Relaxed structures from a DFT study of the reaction O-H* + TiCl4 → O-TiCl3* + HCl (first ligand exchange) on chlorinated α-Al2O3(0001), with 5.1 terminal Cl and 5.1 bridging OH per nm²

They can include metastable forms, forms that only their symmetry keeps from distorting, and reference structures, such as a clean host or a free molecule. Many lattices were held, and may come from another functional. Learned potentials proposed many of the starting structures, and made any amorphous part.

A slab (56 Al, 18 Cl, 14 H, 84 O and 1 Ti atoms), relaxed in r2SCAN+rVV10 with the first 49 atoms held:
173
Lattice="12.5758 0 0 -6.2879 10.891 0 0 0 30" pbc="T T F"
Cl 7.958 1.451 6
Cl 3.473 2.996 6
Cl -1.035 4.543 6
Cl 7.07 6.114 6
Cl 2.557 7.667 6
Cl -1.926 9.218 6
Cl 6.163 10.778 6.001
H 1.761 1.189 7.833
H 9.84 2.75 7.829
H 5.354 4.301 7.833
H 0.86 5.86 7.831
H -3.632 7.416 7.831
H 4.453 8.972 7.831
H -0.038 10.528 7.832
Al 7.937 1.525 8.087
Al 3.446 3.079 8.087
Al -1.046 4.635 8.087
Al 7.04 6.192 8.087
Al 2.547 7.748 8.087
Al -1.944 9.303 8.087
Al 6.141 10.86 8.087
O 1.212 1.088 8.631
O 9.296 2.645 8.631
O 4.805 4.2 8.631
O 0.312 5.756 8.629
O -4.177 7.312 8.631
O 3.905 8.868 8.629
O -0.585 10.424 8.63
O 10.987 0.624 8.8
O 3.785 1.535 8.829
O 6.496 2.179 8.801
O -0.706 3.09 8.828
O 2.005 3.735 8.8
O 7.378 4.646 8.828
O -2.487 5.291 8.801
O 2.886 6.202 8.827
O 5.598 6.847 8.8
O -1.605 7.758 8.828
O 1.106 8.403 8.801
O 6.479 9.314 8.828
O -3.385 9.958 8.801
O 1.988 10.87 8.827
Al 5.338 1.126 9.641
Al 0.847 2.682 9.64
Al 8.931 4.238 9.641
Al 4.44 5.794 9.639
Al -0.051 7.35 9.64
Al -4.543 8.906 9.64
Al 3.542 10.462 9.64
Al 2.733 0.52 9.984
Al 10.819 2.076 9.983
Al 6.327 3.631 9.983
Al 1.835 5.188 9.983
Al -2.656 6.744 9.983
Al 5.428 8.3 9.984
Al 0.938 9.855 9.983
O 4.306 0.079 10.878
O 6.741 0.547 10.905
O 9.613 0.965 10.919
O -0.184 1.636 10.878
O 2.252 2.103 10.908
O 5.118 2.521 10.919
O 7.902 3.19 10.878
O 10.338 3.659 10.91
O 0.626 4.076 10.922
O 3.409 4.749 10.877
O 5.846 5.215 10.908
O 8.712 5.632 10.921
O -1.083 6.304 10.879
O 1.355 6.769 10.908
O 4.219 7.187 10.921
O 7.002 7.86 10.88
O -3.137 8.326 10.911
O -0.273 8.743 10.922
O 2.513 9.413 10.875
O 4.95 9.882 10.912
O -4.764 10.297 10.924
Al 12.561 0.006 11.739
Al 8.071 1.556 11.732
Al 3.578 3.117 11.729
Al -0.913 4.671 11.735
Al 7.172 6.226 11.731
Al 2.68 7.783 11.734
Al -1.812 9.339 11.737
Al 5.407 1.031 12.236
Al 0.912 2.588 12.24
Al 9.002 4.137 12.241
Al 4.507 5.702 12.239
Al 0.015 7.254 12.238
Al -4.478 8.81 12.241
Al 3.612 10.367 12.244
O 8.347 0.076 13.028
O 3.869 1.628 13.045
O 7.462 4.737 13.049
O 11.227 0.484 13.071
O 1.088 0.951 13.09
O 6.73 2.046 13.06
O 9.173 2.508 13.103
O -0.629 3.179 13.056
O 2.239 3.603 13.062
O 4.678 4.069 13.093
O -2.252 5.154 13.066
O 0.186 5.625 13.098
O 2.969 6.298 13.058
O 5.833 6.713 13.065
O 8.275 7.18 13.099
O -1.523 7.852 13.06
O 1.342 8.268 13.059
O 3.788 8.735 13.102
O 6.562 9.406 13.069
O -3.15 9.822 13.07
O -0.713 10.29 13.097
Al 2.659 0.517 13.983
Al 10.742 2.056 14.018
Al 6.253 3.625 13.99
Al 1.759 5.189 14
Al -2.73 6.738 13.998
Al 5.354 8.298 14.011
Al 0.87 9.854 13.982
Al 8.139 1.457 14.322
Al 3.647 3.025 14.318
Al -0.852 4.571 14.326
Al 7.24 6.131 14.319
Al 2.751 7.704 14.331
Al -1.74 9.248 14.336
Al -6.234 10.808 14.338
O 9.673 1.006 15.134
O 5.195 2.616 15.146
O 0.702 4.175 15.146
O 8.789 5.723 15.149
O 6.972 0.416 15.165
O 2.496 1.967 15.16
O -2.008 3.521 15.188
O 6.085 5.08 15.167
O 1.595 6.653 15.187
O 4.3 7.272 15.163
O -2.898 8.198 15.192
O -0.184 8.835 15.155
O 5.194 9.76 15.22
O -4.673 10.393 15.157
O -0.292 1.516 15.329
O 7.769 3.052 15.342
O 3.27 4.611 15.337
O -1.221 6.169 15.332
O 6.866 7.722 15.327
O 2.375 9.336 15.291
O -2.105 10.844 15.353
Al 5.539 1.074 15.883
Al 1.06 2.631 15.874
Al 9.119 4.176 15.889
Al 4.637 5.714 15.883
Al 0.137 7.283 15.889
Al -4.357 8.839 15.881
Al 3.774 10.405 16.008
H 7.219 2.949 16.141
H -1.758 6.064 16.139
H 6.334 7.607 16.136
H 1.785 9.202 16.053
H -2.686 10.758 16.129
H 11.777 1.36 16.164
H 2.751 4.478 16.153
Cl 10.677 0.885 17.805
Cl 3.522 8.903 17.835
Cl 5.616 1.174 17.973
Cl 1.213 2.78 17.955
Cl 9.044 4.272 17.977
Cl 4.649 5.634 17.974
Cl 0.011 7.305 17.977
Cl -4.52 8.857 17.973
Ti 4.249 10.163 19.765
Cl 12.391 0.159 20.472
Cl 8.868 0.321 20.643
Cl 4.294 8.268 20.841

A slab (56 Al, 18 Cl, 14 H, 84 O and 1 Ti atoms), relaxed in r2SCAN+rVV10 with the first 49 atoms held:
173
Lattice="12.5758 0 0 -6.2879 10.891 0 0 0 30" pbc="T T F"
Cl 7.958 1.451 6
Cl 3.473 2.996 6
Cl -1.035 4.543 6
Cl 7.07 6.114 6
Cl 2.557 7.667 6
Cl -1.926 9.218 6
Cl 6.163 10.778 6.001
H 1.761 1.189 7.833
H 9.84 2.75 7.829
H 5.354 4.301 7.833
H 0.86 5.86 7.831
H -3.632 7.416 7.831
H 4.453 8.972 7.831
H -0.038 10.528 7.832
Al 7.937 1.525 8.087
Al 3.446 3.079 8.087
Al -1.046 4.635 8.087
Al 7.04 6.192 8.087
Al 2.547 7.748 8.087
Al -1.944 9.303 8.087
Al 6.141 10.86 8.087
O 1.212 1.088 8.631
O 9.296 2.645 8.631
O 4.805 4.2 8.631
O 0.312 5.756 8.629
O -4.177 7.312 8.631
O 3.905 8.868 8.629
O -0.585 10.424 8.63
O 10.987 0.624 8.8
O 3.785 1.535 8.829
O 6.496 2.179 8.801
O -0.706 3.09 8.828
O 2.005 3.735 8.8
O 7.378 4.646 8.828
O -2.487 5.291 8.801
O 2.886 6.202 8.827
O 5.598 6.847 8.8
O -1.605 7.758 8.828
O 1.106 8.403 8.801
O 6.479 9.314 8.828
O -3.385 9.958 8.801
O 1.988 10.87 8.827
Al 5.338 1.126 9.641
Al 0.847 2.682 9.64
Al 8.931 4.238 9.641
Al 4.44 5.794 9.639
Al -0.051 7.35 9.64
Al -4.543 8.906 9.64
Al 3.542 10.462 9.64
Al 2.735 0.519 9.985
Al 10.817 2.076 9.98
Al 6.326 3.63 9.983
Al 1.836 5.19 9.984
Al -2.655 6.746 9.982
Al 5.424 8.3 9.983
Al 0.939 9.854 9.987
O 4.308 0.078 10.883
O 6.742 0.547 10.908
O 9.612 0.967 10.917
O -0.185 1.637 10.879
O 2.253 2.101 10.911
O 5.118 2.519 10.921
O 7.902 3.191 10.876
O 10.339 3.661 10.908
O 0.628 4.076 10.922
O 3.407 4.747 10.88
O 5.844 5.213 10.908
O 8.711 5.634 10.919
O -1.082 6.305 10.878
O 1.357 6.768 10.911
O 4.216 7.181 10.92
O 7.001 7.861 10.878
O -3.136 8.329 10.911
O -0.271 8.743 10.919
O 2.511 9.414 10.88
O 4.949 9.884 10.905
O -4.765 10.3 10.924
Al 12.556 0.004 11.733
Al 8.071 1.554 11.73
Al 3.582 3.114 11.729
Al -0.911 4.676 11.73
Al 7.168 6.228 11.725
Al -1.802 9.339 11.74
Al 2.679 7.781 11.758
Al 0.914 2.588 12.237
Al 9 4.147 12.231
Al 4.498 5.704 12.238
Al 0.021 7.262 12.239
Al -4.476 8.815 12.235
Al 3.598 10.359 12.237
Al 5.414 1.014 12.251
O 8.355 0.09 13.045
O 7.463 4.744 13.043
O 11.215 0.484 13.069
O 1.078 0.957 13.101
O 3.867 1.626 13.057
O 6.727 2.055 13.064
O 9.169 2.525 13.094
O -0.625 3.185 13.052
O 2.238 3.599 13.067
O 4.675 4.069 13.095
O -2.25 5.16 13.061
O 0.19 5.626 13.102
O 2.973 6.299 13.078
O 5.833 6.71 13.063
O 8.272 7.184 13.092
O -1.524 7.855 13.052
O 1.33 8.252 13.073
O 3.803 8.717 13.066
O 6.56 9.407 13.061
O -3.153 9.83 13.068
O -0.695 10.288 13.124
Al 2.65 0.518 13.992
Al 10.736 2.076 13.984
Al 6.249 3.633 13.978
Al 1.765 5.192 13.998
Al -2.727 6.749 13.982
Al 5.345 8.287 13.986
Al 0.927 9.822 14.114
Al 8.124 1.479 14.312
Al 3.64 3.02 14.32
Al -0.842 4.584 14.321
Al 7.246 6.139 14.312
Al -1.746 9.263 14.322
Al 6.326 10.798 14.332
Al 2.737 7.737 14.38
O 9.676 1.071 15.145
O 8.797 5.735 15.144
O 6.981 0.452 15.197
O 2.482 1.974 15.182
O 5.192 2.627 15.158
O -1.998 3.532 15.176
O 0.704 4.168 15.155
O 6.098 5.081 15.159
O 1.598 6.624 15.221
O 4.312 7.271 15.182
O -2.906 8.203 15.173
O -0.243 8.854 15.197
O 2.348 9.273 15.246
O 5.168 9.747 15.197
O -4.694 10.397 15.161
O -0.329 1.5 15.336
O 7.772 3.075 15.339
O 3.273 4.61 15.332
O -1.206 6.186 15.325
O 6.871 7.729 15.33
O -2.128 10.857 15.346
Al 3.613 10.333 15.728
Al 5.525 1.074 15.879
Al 1.026 2.614 15.876
Al 9.13 4.186 15.869
Al 4.647 5.703 15.865
Al 0.156 7.32 15.859
Al -4.353 8.844 15.874
H 11.674 1.381 16.115
H 7.201 2.979 16.121
H 2.733 4.49 16.132
H -1.772 6.083 16.11
H 6.304 7.624 16.114
H -2.691 10.76 16.135
Cl 10.259 0.023 17.899
Cl 5.523 1.115 17.984
Cl 0.984 2.68 17.975
Cl 9.136 4.291 17.965
Cl 4.714 5.539 17.96
Cl -0.17 7.18 18
Cl -4.41 8.893 17.974
H 1.485 7.737 18.472
Cl 2.792 8.135 18.651
Ti 2.623 10.366 19.895
Cl 8.684 1.602 20.244
Cl 0.665 9.684 20.549
Cl 4.077 9.762 21.367

A slab (56 Al, 18 Cl, 14 H, 84 O and 1 Ti atoms), relaxed in r2SCAN+rVV10 with the first 49 atoms held:
173
Lattice="12.5758 0 0 -6.2879 10.891 0 0 0 30" pbc="T T F"
Cl 7.958 1.451 6
Cl 3.473 2.996 6
Cl -1.035 4.543 6
Cl 7.07 6.114 6
Cl 2.557 7.667 6
Cl -1.926 9.218 6
Cl 6.163 10.778 6.001
H 1.761 1.189 7.833
H 9.84 2.75 7.829
H 5.354 4.301 7.833
H 0.86 5.86 7.831
H -3.632 7.416 7.831
H 4.453 8.972 7.831
H -0.038 10.528 7.832
Al 7.937 1.525 8.087
Al 3.446 3.079 8.087
Al -1.046 4.635 8.087
Al 7.04 6.192 8.087
Al 2.547 7.748 8.087
Al -1.944 9.303 8.087
Al 6.141 10.86 8.087
O 1.212 1.088 8.631
O 9.296 2.645 8.631
O 4.805 4.2 8.631
O 0.312 5.756 8.629
O -4.177 7.312 8.631
O 3.905 8.868 8.629
O -0.585 10.424 8.63
O 10.987 0.624 8.8
O 3.785 1.535 8.829
O 6.496 2.179 8.801
O -0.706 3.09 8.828
O 2.005 3.735 8.8
O 7.378 4.646 8.828
O -2.487 5.291 8.801
O 2.886 6.202 8.827
O 5.598 6.847 8.8
O -1.605 7.758 8.828
O 1.106 8.403 8.801
O 6.479 9.314 8.828
O -3.385 9.958 8.801
O 1.988 10.87 8.827
Al 5.338 1.126 9.641
Al 0.847 2.682 9.64
Al 8.931 4.238 9.641
Al 4.44 5.794 9.639
Al -0.051 7.35 9.64
Al -4.543 8.906 9.64
Al 3.542 10.462 9.64
Al 2.736 0.519 9.985
Al 10.817 2.077 9.983
Al 6.328 3.629 9.986
Al 1.835 5.189 9.982
Al -2.655 6.745 9.983
Al 5.424 8.3 9.981
Al 0.937 9.855 9.986
O 4.309 0.079 10.883
O 6.745 0.547 10.913
O 9.61 0.968 10.922
O -0.186 1.637 10.881
O 2.252 2.1 10.91
O 5.12 2.519 10.923
O 7.904 3.189 10.884
O 10.339 3.659 10.915
O 0.627 4.074 10.923
O 3.408 4.745 10.876
O 5.846 5.213 10.906
O 8.713 5.632 10.92
O -1.083 6.303 10.879
O 1.354 6.766 10.903
O 4.217 7.182 10.914
O 7 7.861 10.875
O -3.136 8.33 10.909
O -0.274 8.744 10.916
O 2.509 9.418 10.877
O 4.948 9.888 10.903
O -4.765 10.3 10.922
Al 12.556 0.004 11.731
Al 8.071 1.553 11.745
Al 3.581 3.113 11.728
Al -0.91 4.674 11.738
Al 7.171 6.228 11.723
Al 2.676 7.782 11.743
Al -1.802 9.34 11.739
Al 0.911 2.589 12.238
Al 9.003 4.144 12.24
Al 4.499 5.704 12.231
Al 0.017 7.259 12.237
Al -4.474 8.815 12.232
Al 3.597 10.362 12.234
Al 5.415 1.016 12.252
O 7.461 4.741 13.046
O -1.527 7.854 13.05
O 3.803 8.719 13.049
O 8.362 0.096 13.061
O 11.209 0.486 13.077
O 1.078 0.956 13.099
O 3.867 1.627 13.057
O 6.732 2.055 13.075
O 9.173 2.521 13.123
O -0.624 3.185 13.062
O 2.239 3.598 13.064
O 4.674 4.071 13.092
O -2.248 5.16 13.072
O 0.188 5.623 13.099
O 2.971 6.297 13.058
O 5.835 6.708 13.057
O 8.271 7.185 13.088
O 1.327 8.252 13.053
O 6.56 9.409 13.053
O -3.153 9.83 13.065
O -0.695 10.289 13.123
Al 2.651 0.517 13.991
Al 10.744 2.074 14.005
Al 6.245 3.637 13.975
Al 1.765 5.191 13.986
Al -2.728 6.752 13.986
Al 5.344 8.288 13.97
Al 0.918 9.82 14.107
Al 8.13 1.478 14.343
Al 3.639 3.023 14.321
Al -0.837 4.591 14.338
Al 7.242 6.141 14.31
Al 2.731 7.73 14.348
Al -1.746 9.257 14.322
Al 6.328 10.797 14.326
O 5.196 2.631 15.149
O 8.793 5.74 15.13
O 4.306 7.281 15.149
O 6.977 0.45 15.215
O 9.681 1.057 15.214
O 2.485 1.973 15.183
O -1.993 3.531 15.191
O 0.714 4.163 15.158
O 6.093 5.084 15.166
O 1.606 6.615 15.19
O -2.91 8.203 15.171
O -0.244 8.847 15.189
O 2.328 9.256 15.21
O 5.17 9.746 15.184
O -4.696 10.396 15.158
O -0.33 1.5 15.329
O 3.28 4.612 15.331
O 6.867 7.729 15.33
O -2.131 10.854 15.338
O 7.787 3.078 15.375
O -1.183 6.19 15.36
Al 3.601 10.287 15.708
Al 5.512 1.079 15.875
Al 1.029 2.61 15.879
Al 9.14 4.21 15.876
Al 4.638 5.726 15.853
Al 0.198 7.333 15.882
Al -4.356 8.842 15.874
H 11.668 1.381 16.102
H 7.188 2.999 16.137
H 2.712 4.519 16.115
H 6.301 7.624 16.115
H -2.69 10.759 16.13
H -1.734 6.077 16.156
Cl 5.394 1.183 17.971
Cl 0.945 2.626 17.978
Cl 9.218 4.495 17.956
Cl 4.647 5.725 17.953
Cl 0.076 7.254 18.02
Cl -4.414 8.894 17.974
Cl 3.877 10.035 17.955
H 1.812 7.484 19.111
Cl 8.867 1.669 19.635
Cl 2.759 7.749 20.001
Ti 2.609 10.428 19.974
Cl 0.523 10.093 20.436
Cl 3.872 10.297 21.726

A slab (56 Al, 18 Cl, 14 H, 84 O and 1 Ti atoms), relaxed in r2SCAN+rVV10 with the first 49 atoms held:
173
Lattice="12.5758 0 0 -6.2879 10.891 0 0 0 30" pbc="T T F"
Cl 7.958 1.451 6
Cl 3.473 2.996 6
Cl -1.035 4.543 6
Cl 7.07 6.114 6
Cl 2.557 7.667 6
Cl -1.926 9.218 6
Cl 6.163 10.778 6.001
H 1.761 1.189 7.833
H 9.84 2.75 7.829
H 5.354 4.301 7.833
H 0.86 5.86 7.831
H -3.632 7.416 7.831
H 4.453 8.972 7.831
H -0.038 10.528 7.832
Al 7.937 1.525 8.087
Al 3.446 3.079 8.087
Al -1.046 4.635 8.087
Al 7.04 6.192 8.087
Al 2.547 7.748 8.087
Al -1.944 9.303 8.087
Al 6.141 10.86 8.087
O 1.212 1.088 8.631
O 9.296 2.645 8.631
O 4.805 4.2 8.631
O 0.312 5.756 8.629
O -4.177 7.312 8.631
O 3.905 8.868 8.629
O -0.585 10.424 8.63
O 10.987 0.624 8.8
O 3.785 1.535 8.829
O 6.496 2.179 8.801
O -0.706 3.09 8.828
O 2.005 3.735 8.8
O 7.378 4.646 8.828
O -2.487 5.291 8.801
O 2.886 6.202 8.827
O 5.598 6.847 8.8
O -1.605 7.758 8.828
O 1.106 8.403 8.801
O 6.479 9.314 8.828
O -3.385 9.958 8.801
O 1.988 10.87 8.827
Al 5.338 1.126 9.641
Al 0.847 2.682 9.64
Al 8.931 4.238 9.641
Al 4.44 5.794 9.639
Al -0.051 7.35 9.64
Al -4.543 8.906 9.64
Al 3.542 10.462 9.64
Al 2.735 0.521 9.986
Al 10.816 2.075 9.989
Al 6.33 3.632 9.992
Al 1.834 5.183 9.976
Al -2.66 6.745 9.977
Al 5.427 8.303 9.978
Al 0.936 9.861 9.984
O 4.317 0.084 10.882
O 6.755 0.564 10.937
O 9.601 0.961 10.945
O -0.189 1.636 10.882
O 2.254 2.101 10.91
O 5.132 2.519 10.941
O 7.891 3.187 10.909
O 10.328 3.652 10.916
O 0.622 4.069 10.92
O 3.412 4.742 10.873
O 5.847 5.216 10.905
O 8.71 5.632 10.917
O -1.089 6.297 10.875
O 1.349 6.751 10.877
O 4.22 7.181 10.9
O 7 7.867 10.869
O -3.136 8.331 10.899
O -0.279 8.75 10.904
O 2.501 9.426 10.884
O 4.946 9.893 10.9
O -4.763 10.305 10.919
Al 12.555 0.006 11.737
Al 3.579 3.115 11.734
Al -0.919 4.657 11.743
Al 7.174 6.239 11.721
Al 2.684 7.762 11.708
Al -1.809 9.337 11.721
Al 8.078 1.565 11.793
Al 0.908 2.593 12.243
Al 4.511 5.699 12.233
Al -0.006 7.216 12.202
Al -4.469 8.831 12.23
Al 3.596 10.368 12.243
Al 5.414 1.037 12.263
Al 8.994 4.154 12.259
O 7.443 4.754 13.045
O 2.979 6.291 13.042
O 5.835 6.723 13.046
O -1.511 7.876 13.037
O 1.329 8.192 12.961
O 3.808 8.713 13.02
O 6.564 9.428 13.042
O -3.13 9.849 13.043
O 8.308 0.111 13.128
O 11.196 0.494 13.087
O 1.079 0.964 13.1
O 3.872 1.648 13.057
O 9.155 2.515 13.138
O -0.634 3.185 13.063
O 2.239 3.609 13.058
O 4.685 4.078 13.107
O -2.248 5.171 13.065
O 0.186 5.612 13.08
O 8.276 7.208 13.069
O -0.644 10.316 13.122
O 6.711 2.02 13.217
Al 0.94 9.671 13.897
Al 2.666 0.533 13.998
Al 10.734 2.082 14.026
Al 6.244 3.677 14.038
Al 1.758 5.199 13.988
Al -2.719 6.785 13.993
Al 5.356 8.302 13.962
Al 3.625 3.053 14.323
Al -0.839 4.611 14.343
Al 7.233 6.173 14.3
Al 2.752 7.71 14.319
Al -1.727 9.299 14.314
Al -6.235 10.811 14.335
Al 8.104 1.533 14.459
O 2.301 9.29 15.047
O 0.711 4.173 15.149
O 8.782 5.79 15.08
O 4.304 7.309 15.14
O -0.193 8.912 15.136
O 9.655 1.037 15.234
O 2.476 1.994 15.173
O 5.164 2.687 15.21
O -1.998 3.547 15.193
O 6.079 5.139 15.189
O 1.587 6.647 15.15
O -2.887 8.251 15.167
O 5.181 9.751 15.169
O -4.677 10.408 15.152
O 4.207 0.008 15.256
O -0.34 1.506 15.34
O 3.263 4.647 15.326
O -1.177 6.227 15.341
O 6.871 7.761 15.299
O 7.832 3.207 15.364
Al 3.598 10.23 15.675
Al 1.024 2.626 15.891
Al 9.198 4.328 15.907
Al 4.616 5.766 15.888
Al 0.203 7.386 15.89
Al -4.342 8.859 15.889
O 7.085 0.789 16.009
Al 5.331 1.236 16.132
H 11.687 1.371 16.135
H 2.703 4.553 16.118
H 6.33 7.658 16.102
H -2.601 10.751 16.078
H 7.256 3.141 16.172
H -1.678 6.085 16.182
Ti 7.958 0.973 17.811
Cl -2.963 5.134 17.825
Cl 3.21 9.848 17.771
Cl 4.265 0.881 17.937
Cl 0.938 2.671 17.979
Cl 4.483 5.812 17.974
Cl 0.093 7.385 17.989
Cl -4.527 8.828 17.969
Cl 6.786 2.938 18.093
Cl 9.844 2 18.297
Cl 7.117 0.027 19.552
H 1.935 7.547 19.645
Cl 2.602 7.872 20.694

A slab (56 Al, 18 Cl, 14 H, 84 O and 1 Ti atoms), relaxed in r2SCAN+rVV10 with the first 49 atoms held:
173
Lattice="12.5758 0 0 -6.2879 10.891 0 0 0 30" pbc="T T F"
Cl 7.958 1.451 6
Cl 3.473 2.996 6
Cl -1.035 4.543 6
Cl 7.07 6.114 6
Cl 2.557 7.667 6
Cl -1.926 9.218 6
Cl 6.163 10.778 6
H 1.761 1.189 7.833
H 9.84 2.75 7.829
H 5.354 4.301 7.833
H 0.86 5.86 7.831
H -3.632 7.416 7.831
H 4.453 8.972 7.831
H -0.038 10.528 7.832
Al 7.937 1.525 8.087
Al 3.446 3.079 8.087
Al -1.046 4.635 8.087
Al 7.04 6.192 8.087
Al 2.547 7.748 8.087
Al -1.944 9.303 8.087
Al 6.141 10.86 8.087
O 1.212 1.088 8.631
O 9.296 2.645 8.631
O 4.805 4.2 8.631
O 0.312 5.756 8.629
O -4.177 7.312 8.631
O 3.905 8.868 8.629
O -0.585 10.424 8.63
O 10.987 0.624 8.8
O 3.785 1.535 8.829
O 6.496 2.179 8.801
O -0.706 3.09 8.828
O 2.005 3.735 8.8
O 7.377 4.646 8.828
O -2.487 5.291 8.801
O 2.886 6.202 8.827
O 5.598 6.847 8.8
O -1.605 7.758 8.828
O 1.106 8.403 8.801
O 6.479 9.314 8.828
O -3.385 9.959 8.801
O 1.988 10.87 8.827
Al 5.338 1.126 9.641
Al 0.847 2.682 9.64
Al 8.931 4.238 9.641
Al 4.44 5.794 9.639
Al -0.051 7.349 9.64
Al -4.543 8.906 9.64
Al 3.542 10.462 9.64
Al 2.734 0.52 9.984
Al 10.818 2.076 9.983
Al 6.327 3.632 9.984
Al 1.836 5.188 9.983
Al -2.656 6.744 9.983
Al 5.429 8.299 9.983
Al 0.937 9.856 9.984
O 4.308 0.079 10.878
O 6.745 0.547 10.909
O 9.609 0.964 10.921
O -0.183 1.635 10.877
O 2.253 2.103 10.909
O 5.118 2.519 10.922
O 7.901 3.192 10.877
O 10.338 3.658 10.909
O 0.628 4.076 10.921
O 3.41 4.747 10.876
O 5.846 5.214 10.909
O 8.712 5.632 10.921
O -1.081 6.303 10.877
O 1.355 6.77 10.909
O 4.22 7.187 10.921
O 7.003 7.858 10.877
O -3.136 8.326 10.909
O -0.271 8.743 10.922
O 2.511 9.415 10.877
O 4.948 9.882 10.908
O -4.762 10.299 10.921
Al 12.562 0.003 11.733
Al 8.07 1.56 11.734
Al 3.579 3.116 11.734
Al -0.912 4.671 11.734
Al 7.172 6.227 11.735
Al 2.68 7.784 11.734
Al -1.811 9.339 11.735
Al 5.406 1.031 12.24
Al 0.915 2.586 12.239
Al 9 4.142 12.24
Al 4.507 5.699 12.238
Al 0.017 7.255 12.239
Al -4.474 8.809 12.239
Al 3.61 10.366 12.238
O 8.358 0.07 13.053
O 11.224 0.488 13.063
O 1.086 0.955 13.097
O 3.866 1.626 13.053
O 6.733 2.044 13.064
O 9.17 2.511 13.097
O -0.624 3.182 13.052
O 2.241 3.601 13.064
O 4.678 4.067 13.096
O 7.46 4.738 13.052
O -2.25 5.156 13.064
O 0.187 5.623 13.097
O 2.968 6.294 13.052
O 5.834 6.713 13.064
O 8.272 7.178 13.098
O -1.523 7.85 13.052
O 1.343 8.268 13.066
O 3.78 8.734 13.097
O 6.562 9.405 13.05
O -3.148 9.824 13.065
O -0.711 10.29 13.099
Al 2.658 0.514 13.996
Al 10.744 2.069 13.996
Al 6.251 3.627 13.994
Al 1.76 5.182 13.995
Al -2.731 6.737 13.995
Al 5.353 8.293 13.993
Al 0.862 9.85 13.996
Al 8.138 1.466 14.329
Al 3.646 3.022 14.329
Al -0.844 4.576 14.329
Al 7.241 6.133 14.33
Al 2.749 7.689 14.33
Al -1.742 9.244 14.33
Al -6.233 10.8 14.327
O 9.69 1.051 15.147
O 5.199 2.609 15.144
O 0.709 4.164 15.149
O 8.793 5.718 15.149
O 4.302 7.276 15.149
O -0.189 8.831 15.15
O -4.681 10.387 15.148
O 6.981 0.413 15.177
O 2.49 1.969 15.176
O -2.001 3.524 15.175
O 6.083 5.081 15.174
O 1.593 6.636 15.175
O -2.899 8.191 15.174
O 5.186 9.746 15.171
O -0.315 1.499 15.343
O 7.771 3.057 15.346
O 3.281 4.613 15.348
O -1.213 6.168 15.342
O 6.875 7.724 15.349
O 2.384 9.281 15.35
O -2.11 10.835 15.348
Al 5.536 1.066 15.887
Al 1.044 2.617 15.889
Al 9.132 4.174 15.891
Al 4.64 5.732 15.891
Al 0.147 7.284 15.887
Al -4.342 8.843 15.89
Al 3.746 10.399 15.888
H 11.721 1.388 16.147
H 7.225 2.95 16.147
H 2.733 4.505 16.147
H -1.756 6.061 16.145
H 6.326 7.616 16.148
H 1.836 9.173 16.149
H -2.653 10.727 16.15
Cl 5.51 1.168 17.97
Cl 1.008 2.685 17.974
Cl 9.117 4.252 17.976
Cl 4.638 5.81 17.977
Cl 0.117 7.341 17.972
Cl -4.343 8.926 17.976
Cl 3.774 10.483 17.972
Cl 7.971 1.008 20.762
Cl 2.359 8.415 20.772
Cl -0.997 9.573 20.758
Ti 1.013 9.964 21.486
Cl 1.005 9.968 23.658
